Calculated properties

Crystal	System	Functional	Remark	Result
amorphous InGaZnO4 (cooled at 3 K/ps)	hydroxyl's O at an O vacancy holding two H (charge +2)	HSE06 on r2SCAN geometries	such values missed their lab check; a learned potential made the glass; some sites include a lasting rearrangement of the glass	size of the quadrupole coupling C_Q of ¹⁷O (mean over 7 sites) 5.47 MHz; size of the quadrupole coupling C_Q of ¹⁷O (lowest of 7 sites) 4.24 MHz; size of the quadrupole coupling C_Q of ¹⁷O (highest of 7 sites) 6.91 MHz; scatter (1σ) of the size of the quadrupole coupling C_Q of ¹⁷O (over 7 sites) 0.83 MHz
amorphous multicomponent oxide with In, Ga and Zn cations in a mole ratio of 1:3:2	O atom (of those within 4 Å) whose 1s level changes most at interstitial H (charge -1)	r²SCAN	such values missed their lab check; a learned potential made the glass; some sites aren't minima in HSE06; some sites include a lasting rearrangement of the glass; most sites probably have a lower form	size of the quadrupole coupling C_Q of ¹⁷O (mean over 20 sites) 4.16 MHz; size of the quadrupole coupling C_Q of ¹⁷O (lowest of 20 sites) 1.78 MHz; size of the quadrupole coupling C_Q of ¹⁷O (highest of 20 sites) 6.44 MHz; scatter (1σ) of the size of the quadrupole coupling C_Q of ¹⁷O (over 20 sites) 1.38 MHz; size of the quadrupole coupling C_Q of ¹⁷O (mean over the 7 sites where it's bonded to 2 Ga and 1 Zn) 5.36 MHz; size of the quadrupole coupling C_Q of ¹⁷O (mean over the 4 sites where it's bonded to 1 In, 1 Ga and 1 Zn) 4.36 MHz